First-principles data

Crystal  Functional  Remark  Electron barrier [eV]  Hole barrier [eV]
I4/mmm In(110) on P41212 TeO2(101)  r2SCAN+rVV10 with HSE06 band edges  this method failed a lab check: a barrier's change between two metals on one substrate  1.47  2.66
α-Tl (0001) on top of cubic cadmium telluride (111)B  r2SCAN+rVV10 with HSE06 band edges  this method failed a lab check: a barrier's change between two metals on one substrate  0.398  0.894
monoclinic Nb2Se (001) on top of monoclinic AlWO4 (20-1)  r2SCAN+rVV10 with HSE06 band edges  this method failed a lab check: a barrier's change between two metals on one substrate  0.325  2.01
indium phosphide (100)–PdCoO2 interface  r2SCAN with HSE06 band edges  this method failed a lab check: a barrier's change between two contacts on one III–V crystal; this method failed a lab check: a barrier's change between two nitrides or other such compounds on Si or Ge  -0.0834  1.42
rhombohedral SrSn2As2 (0001) on top of rhombohedral molybdenum disulfide (0001)  r2SCAN+rVV10 with HSE06 band edges  this method failed a lab check: a barrier's change between two metals on one substrate  0.292  1.12
Ba on InGaAs2(110)  r2SCAN with HSE06 band edges  this method failed a lab check: a barrier's change between two contacts on one III–V crystal; this method failed a lab check: a barrier's change between two nitrides or other such compounds on Si or Ge  -0.263  0.782
Fm-3m Au(110) on Pnma NdScO3(001)  r2SCAN+rVV10 with HSE06 band edges  this method failed a lab check: a barrier's change between two metals on one substrate; 4f levels left out  3.90  2.22
orthorhombic dinickel silicide (001) on top of anti-K2NiF4-type Ca4Bi2O (001)  r2SCAN+rVV10 with HSE06 band edges  this method failed a lab check: a barrier's change between two metals on one substrate  1.07  -0.143
C49 zirconium disilicide (010) on top of trigonal lanthanum oxyselenide (01-11)  r2SCAN+rVV10 with HSE06 band edges  this method failed a lab check: a barrier's change between two metals on one substrate  0.787  2.47
1L-Sb2Te3 in contact with cadmium (0001)  r2SCAN+rVV10 with HSE06 band edges  this method failed a lab check: a barrier's change between two contacts, against spectra  -0.308  1.04
fcc copper (111) on top of A-Nd2O3 (0001), fit 2  r2SCAN+rVV10 with HSE06 band edges  this method failed a lab check: a barrier's change between two metals on one substrate; 4f levels left out  2.35  2.92
face-centered cubic palladium (111) on top of hexagonal perovskite Ba5Ta4O15 (0001)  r2SCAN+rVV10 with HSE06 band edges  this method failed a lab check: a barrier's change between two metals on one substrate  0.775  3.57
Fm-3m Ag(111) on Pnna GeAsSe(001), fit 2  r2SCAN+rVV10 with HSE06 band edges  this method failed a lab check: a barrier's change between two metals on one substrate  0.581  1.70
hexagonal scandium diboride (10-11) on top of trigonal Hf2N2S (0001)  r2SCAN+rVV10 with HSE06 band edges  this method failed a lab check: a barrier's change between two metals on one substrate  -0.0686  1.82
1L-MoS2 in contact with antimony (01-12)  r2SCAN+rVV10 with HSE06 band edges  this method failed a lab check: a barrier's change between two contacts, against spectra  0.307  1.77
tetragonal tetrapalladium sulfide (001) on top of cubic perovskite rubidium calcium fluoride (100)  r2SCAN+rVV10 with HSE06 band edges  this method failed a lab check: a barrier's change between two metals on one substrate  3.71  5.01